{"formula": "SnSi5Ge6", "sg": "Cm", "case": "+1.2% uniaxial strain along [100]", "xc": "GFN1-xTB (tight binding)", "remark": "doubtful: the gap is so narrow that the bands may be inverted", "directional harmonic mean hole mass ⟨1/mh*⟩⁻¹ [m_e]": 0.166}
{"formula": "ordered Sn₀.₅Ge₀.₅Se₀.₅Te₀.₅", "sg": "Pm, #6", "case": "shear strain of +1.8% between the [100] and [010] directions", "xc": "rev-vdW-DF2", "directional harmonic mean hole mass ⟨1/mh*⟩⁻¹ [m_e]": 0.356, "energy relative to the unstrained structure [meV per atom]": 1.030, "shear stress σs [GPa]": 0.663}
{"formula": "Ba₃TiO₅", "sg": "I4/mcm, #140", "case": "at 16 gigapascals", "xc": "PBEsol", "remark": "doubtful", "directional harmonic mean hole mass ⟨1/mh*⟩⁻¹ [m_e]": 1.118}
{"formula": "Hf2Zr3O10", "sg": "R-3m", "case": "+1% biaxial strain in the (0001) plane", "xc": "RPBE", "directional harmonic mean hole mass ⟨1/mh*⟩⁻¹ [m_e]": 0.718}